monoclinic Sn$_{3}$Cs$_{2}$Sb$_{2}$S$_{10}$ in P2$_{1}$/c, monoclinic / r²SCAN+rVV10 / computed bandgap 2.06 eV; vs expt.: Sn3Cs2Sb2S10 (monoclinic): band gap = 2.34 eV
orthorhombic In$_{4}$Ni$_{2}$MgY in Amm2, orthorhombic / r2SCAN / Bader partial charge averaged over Y sites 1.61 e / Bader partial charge averaged over Mg sites 1.53 e / Bader partial charge averaged over Ni sites -0.96 e / Bader partial charge averaged over In sites -0.30 e